- CuAgB2S4 (I-4): DFT-HSE06 (remark: doubtful: it includes the strain energy of another functional's geometry) alloy formation enthalpy from the I-42d parent compounds CuBS2 and AgBS2 27.27 meV atom⁻¹